Computed values

## In₂Al₈P₅Sb₂As₃ (Cm, monoclinic)
r2SCAN meta-GGA results
E_form: -0.51 eV atom⁻¹

## MoSeTe (R3m, rhombohedral), atomically thin sheet, number of layers: 2
r2SCAN meta-GGA results
remark: doubtful
CBM depth below vacuum: 4.94 eV

## YSc2In2N5 (R3m), neutral N vacancy (next to 3 In and 3 Sc), 30-atom cell
DFT (PBE) results
mean radial displacement of the defect's first coordination shell (positive outward): 0.065 Å
largest displacement of a host atom: 0.152 Å

## Li₂Mg (Cmcm, orthorhombic), Cd_Mg, 1-in-12 replacement
MACE-MPA-0 (machine-learned potential) results
energy of substitution: -0.56 eV

## HgZnSe₂ (P3m1, trigonal), Cd_Zn (site 2 of 2), 1-in-8 replacement
DFT (PBE) results
cell length a: 4.256 Å
c-axis lattice parameter: 14.04 Å
average bond length at the dopant site (4 nearest neighbors): 2.681 Å
ΔV_atom/V_atom: 1.446 %

## BiSbO₄ (bismuth antimonate) (Cmmm, orthorhombic), neutral Vac_Bi, 24-site supercell
AM05 results
calculated largest Eg near the Fermi energy: 1.035 eV
calculated gap between the highest occupied and lowest unoccupied levels: 0.000 eV

## SnGeO₄ (P2/c, monoclinic)
PBE+D3(BJ) results
remark: doubtful: it includes the strain energy of another functional's geometry
E_form: -1.71 eV atom⁻¹

## (010)-oriented In₃Al₂GaN₆ surface (Cm, monoclinic), slab thickness = 5.0 Å
DFT (PBEsol) results
calculated E_gap: 0.59 eV

## WSeTe (R3m, rhombohedral), atomically thin sheet, number of layers: 3
PBE+D3(BJ) results
cleavage energy: 0.67 J/m^2

## (110)-oriented zinc blende hafnium carbide surface (F-43m, cubic), slab thickness = 5.3 Å
r2SCAN meta-GGA results
remark: doubtful: it includes the strain energy of another functional's geometry
surface energy γ: 2.21 J/m^2
experiment: HfC (phase not stated): mean surface energy 2.13 J/m² (1723 K, multiphase equilibrium)

## (10-10)-oriented NiAs-type AuSn surface, slab thickness = 11.5 Å
r2SCAN+D3(BJ)-ATM results
density of states N(E) averaged over approximately EF ± 0.2 eV: 0.497 states/eV per atom

## ZrTi₂ (P-6m2, hexagonal)
optB88-vdW results
density of states N(E) averaged over approximately EF ± 0.4 eV: 1.257 states/eV per atom

## (11-20)-oriented Zn₂SSe surface (R3m, rhombohedral), slab thickness = 3.9 Å
DFT (PBEsol) results
CBM depth below vacuum: 3.29 eV

## TaMoN₂ (P-3m1, trigonal)
PET-OMat-S (machine-learned potential) results
lowest optical phonon frequency at Γ (imaginary shown as negative): 147.0 cm⁻¹

## (11-20)-oriented AuAlO₂ surface (R-3m, rhombohedral), slab thickness = 4.3 Å
DFT (PBEsol) results
average nearest-neighbor distance ⟨dNN⟩: 1.872 Å
film thickness (nucleus to nucleus): 2.990 Å
shortest interatomic distance: 1.772 Å

## BaAgBi (P6₃/mmc, hexagonal), neutral Vac_Ag, 24-site supercell
DFT (PBE) results
calculated gap between the highest occupied and lowest unoccupied levels: 0.000 eV

## Hg₂GeO₄ (Fddd, orthorhombic), atomically thin sheet, thickness 1 layer
PBE+D3 results
calculated E_gap: 2.46 eV

## rock-salt LaSe (Fm-3m), (001) surface, 12.2 Å film
PBE+SOC results
WF: 2.46 eV

## LaCu2In (Fm-3m)
r2SCAN+SOC results
density of states N(E) averaged over approximately EF ± 0.4 eV: 0.389 states/eV per atom

## (11-20)-oriented AlB2-type scandium diboride surface, slab thickness = 6.3 Å
DFT (PBE) results
remark: doubtful: it includes the strain energy of another functional's geometry
surface energy γ: 3.05 J/m^2

## diamond (carbon), neutral Fᵢ, 54-site supercell, all Δμ = 0 relative to the elemental phases
SevenNet-l3i5 (machine-learned potential) results
defect formation energy: 9.45 eV

## TaW₂SnSe₃S₅ (P3m1, trigonal), neutral Vac_Se (next to 3 W), 48-site supercell
DFT-LDA results
density of states N(E) averaged over approximately EF ± 0.4 eV: 0.338 states/eV per atom

## Te (tellurium) (C2, monoclinic), neutral Oᵢ, biaxially strained by -2% in the (11-20) plane, supercell of 24 atoms, pure-element chemical potentials
PBE+D3(BJ) results
defect formation energy: -0.49 eV

## Sb2SeSTe (P2/m)
PET-OMat-S+D3(BJ) (machine-learned potential) results
atomic volume: 27.4 Å^3/atom